Compound, Space group, Case, Method, Remark, Result
alpha-Al2O3, R-3c, "C on Al's site next to Ca on Al's site, in its lowest form at each charge", HSE06, the supercell may bias an open shell's anisotropy; a charge isn't stable at this strain; not checked against measurements, "E_form(ε_biax = -2%) − E_form(ε_biax = 0), (001) plane, q = -1, EF = EV 848 meV"
hexagonal gallium nitride, -, "Ga-site Ir, in its lowest form at each charge", HSE06, it may have changed its form; not checked against measurements, change in defect formation energy at -2% biaxial strain in the (001) plane for charge state 0 201 meV